| formula | system | method | remark | initial-state contribution to the Zn 1s binding energy shift from the average over Zn atoms in the defect-free film [eV] | defect-induced initial-state shift in the Zn 1s binding energy of the same atom [eV] |
|---|---|---|---|---|---|
| gallium zinc oxide (amorphous, 1 Ga per 2 Zn) | Zn atom (neighbours O at 1.89, 1.95 and 2.09 Å; H at 1.61 Å; nearest metal Zn at 2.89 Å; 1.61 Å from the defect) at interstitial H (charge -1; as H on metal; nearest metals Zn at 1.6 Å, Zn at 1.6 Å, Ga at 3.0 Å, Zn at 3.5 Å and Zn at 3.6 Å) | r²SCAN | not checked against measurements; a learned potential made the glass; usually not the lowest form at this charge; includes a lasting rearrangement of the glass; without the cell's charged background, about 0.2 eV higher per unit of positive charge; with the core hole its sign may differ | 0.38 | -0.10 |
| gallium zinc oxide (amorphous, 1 Ga per 5 Zn) | Zn atom (bonded to 4 O; 3.75 Å from the defect) at interstitial H (charge +1; as a hydroxyl; nearest metals Zn at 2.4 Å, Zn at 2.5 Å, Zn at 2.5 Å, Zn at 2.6 Å and Zn at 2.6 Å) | r²SCAN | not checked against measurements; a learned potential made the glass; without the cell's charged background, about 0.2 eV higher per unit of positive charge; with the core hole its sign may differ | 0.15 | -0.02 |
| amorphous In-Zn oxide (In:Zn = 1:5) | Zn atom (bonded to 4 O; 3.37 Å from the defect) at an O vacancy holding one H (charge -1; as H on metal; the missing O was bonded to 2 In and 2 Zn; nearest metals Zn at 1.8 Å, Zn at 2.0 Å, In at 2.3 Å, In at 2.7 Å and Zn at 3.4 Å) | r²SCAN | not checked against measurements; a learned potential made the glass; it may ionize in a larger cell; metals trap two of the electrons, and in HSE06 such forms are almost never as stable as charge +1; without the cell's charged background, about 0.2 eV higher per unit of positive charge; with the core hole its sign may differ | 0.01 | 0.04 |
| amorphous In-Zn oxide (In:Zn = 1:3) | Zn atom (bonded to 4 O; 2.94 Å from the defect) at interstitial H (charge -1; as a hydroxyl; nearest metals In at 2.6 Å, Zn at 2.7 Å, In at 2.7 Å, Zn at 2.9 Å and Zn at 2.9 Å) | r²SCAN | not checked against measurements; a learned potential made the glass; it may ionize in a larger cell; metals trap two of the electrons, and in HSE06 such forms are almost never as stable as charge +1; includes a lasting rearrangement of the glass; without the cell's charged background, about 0.2 eV higher per unit of positive charge; with the core hole its sign may differ | -0.22 | -0.07 |